formula	space group	case	functional	remark	result
La<sub>2</sub>Pd<sub>6</sub>B	R-3m	C on the B site (CB), on 1 of 4 sublattice sites	r2SCAN+D3(BJ)	-	D(E) averaged from about 0.4 eV below to about 0.4 eV above E<sub>F</sub> 0.307 states/eV per atom
Pd<sub>9</sub>Cu<sub>2</sub>Zn	P4/mmm	neutral vacant Pd site (VPd) (site 1 of 4), 48-atom supercell	DFT (PBEsol)	-	D(E) averaged from about 0.4 eV below to about 0.4 eV above E<sub>F</sub> 0.909 states/eV per atom
Zr3Nb4N7	Cm	neutral Nb vacancy (site 1 of 4), 42-atom cell	r2SCAN+SOC	-	D(E) averaged from about 0.4 eV below to about 0.4 eV above E<sub>F</sub> 0.316 states/eV per atom
Ni<sub>2</sub>In<sub>3</sub>	P-3m1	Cu on the In site (CuIn) (11-fold site), on 1 of 18 sublattice sites	r2SCAN meta-GGA	doubtful: the average over energy may be far from the value at the Fermi level itself, and can even change the other way	D(E) averaged from about 0.4 eV below to about 0.4 eV above E<sub>F</sub> 0.361 states/eV per atom
Hf2V2C3N	Pmmm	neutral V vacancy (next to 4 C and 2 N), 32-atom cell	vdW-DF-cx	-	D(E) averaged from about 0.4 eV below to about 0.4 eV above E<sub>F</sub> 0.467 states/eV per atom
D022 NbAl<sub>3</sub>	I4/mmm	In on the Al site (InAl) (site 2 of 2), dopant: In, 6.67%	optPBE-vdW	-	D(E) averaged from about 0.4 eV below to about 0.4 eV above E<sub>F</sub> 0.191 states/eV per atom
Ti2Co4GaAl	P4/mmm	-	DFT (PBEsol)	-	D(E) averaged from about 0.4 eV below to about 0.4 eV above E<sub>F</sub> 0.575 states/eV per atom; spin polarization near the Fermi level 39.67 %; highest spin moment of any atom 0.573 μB
Hf<sub>4</sub>BC<sub>3</sub>	Pm-3m	O on the B site (OB), on 1 of 4 sublattice sites	DFT (PBEsol)	-	D(E) averaged from about 0.4 eV below to about 0.4 eV above E<sub>F</sub> 0.196 states/eV per atom
TaNi<sub>2</sub>Te<sub>3</sub>	-	Co on the Ni site (CoNi) (9-fold site) in a sheet, on 1 of 12 sublattice sites	WC	-	D(E) averaged from about 0.4 eV below to about 0.4 eV above E<sub>F</sub> 0.663 states/eV per atom
AuIn<sub>2</sub>	Fm-3m	Si on the Au site (SiAu), on 1 of 8 sublattice sites	MS1	-	D(E) averaged from about 0.4 eV below to about 0.4 eV above E<sub>F</sub> 0.335 states/eV per atom
YScAl4	F-43m	Mg substituting for Sc, 1 in 8	AM05	-	D(E) averaged from about 0.4 eV below to about 0.4 eV above E<sub>F</sub> 0.547 states/eV per atom
Ga<sub>5</sub>Al<sub>7</sub>	C2/m	neutral vacant Ga site (VGa) (next to 10 Al and 2 Ga), 36-atom supercell	DFT-LDA	-	D(E) averaged from about 0.4 eV below to about 0.4 eV above E<sub>F</sub> 0.399 states/eV per atom
D03 Fe<sub>3</sub>Al	-	Co on the Fe site (CoFe) (next to 8 Fe), on 1 of 24 sublattice sites	DFT (PBEsol)	-	D(E) averaged from about 0.4 eV below to about 0.4 eV above E<sub>F</sub> 0.993 states/eV per atom; spin polarization near the Fermi level -27.41 %; total spin moment per cell 46.02 μB; highest spin moment of any atom 2.377 μB
Y<sub>5</sub>Sb<sub>3</sub>	P6<sub>3</sub>/mcm	Lu on the Y site (LuY) (15-fold site), on 1 of 20 sublattice sites	DFT (PBEsol)	-	D(E) averaged from about 0.4 eV below to about 0.4 eV above E<sub>F</sub> 0.768 states/eV per atom
Zr2TaSnSe8	-	neutral Sn-on-Se antisite (site 7 of 8) in a sheet, 36-atom cell	r2SCAN meta-GGA	-	D(E) averaged from about 0.4 eV below to about 0.4 eV above E<sub>F</sub> 0.166 states/eV per atom
In<sub>4</sub>Se<sub>3</sub>S<sub>2</sub>	C2/m	Ge on the In site (GeIn) (next to 3 S and 3 Se), on 1 of 12 sublattice sites	rMS-RPBEl	-	D(E) averaged from about 0.4 eV below to about 0.4 eV above E<sub>F</sub> 0.223 states/eV per atom
AuAl	P-6m2	In on the Al site (InAl), dopant: In, 8.33%	HSE12s	-	D(E) averaged from about 0.4 eV below to about 0.4 eV above E<sub>F</sub> 0.227 states/eV per atom
Mg2HfCu9	R-3m	-	HISS	-	D(E) averaged from about 0.4 eV below to about 0.4 eV above E<sub>F</sub> 0.384 states/eV per atom
Fe<sub>3</sub>Ge	Pm-3m	Bi on the Fe site (BiFe), dopant: Bi, 16.7%	HSEsol	-	D(E) averaged from about 0.4 eV below to about 0.4 eV above E<sub>F</sub> 0.387 states/eV per atom; spin polarization near the Fermi level -34.34 %; total spin moment per cell 14.98 μB; highest spin moment of any atom 3.134 μB
LuCuAl	P31m	neutral Al on the Lu site (AlLu), 27-atom supercell	DFT (PBEsol)	-	D(E) averaged from about 0.4 eV below to about 0.4 eV above E<sub>F</sub> 0.480 states/eV per atom
RhAuCuZn	F-43m	-	r2SCAN meta-GGA	-	D(E) averaged from about 0.4 eV below to about 0.4 eV above E<sub>F</sub> 0.284 states/eV per atom
ordered CaMg<sub>1.5</sub>Zn<sub>0.5</sub>	R-3m	neutral vacant Mg site (VMg), 24-atom supercell	r2SCAN meta-GGA	-	D(E) averaged from about 0.4 eV below to about 0.4 eV above E<sub>F</sub> 0.616 states/eV per atom
B2 PdAl	Pm-3m	Ta on the Pd site (TaPd), on 1 of 16 sublattice sites	DFT-LDA	-	D(E) averaged from about 0.4 eV below to about 0.4 eV above E<sub>F</sub> 0.365 states/eV per atom
Co<sub>6</sub>Hf<sub>2</sub>ZrSi<sub>6</sub>	C2/m	-	r2SCAN+SOC	-	D(E) averaged from about 0.4 eV below to about 0.4 eV above E<sub>F</sub> 0.483 states/eV per atom